GGA-PBEsol run on K₂S (space group P4₂/mnm, No. 136) finished: ΔEf = -0.98 eV/atom [expt.: K2S (Fm-3m): formation enthalpy -92 kcal/mol]
BLYP run on BaFeRhP₂ (space group I4̄m2, No. 119) (remark: doubtful: it includes the strain energy of another functional's geometry) finished: ΔEf = -0.80 eV/atom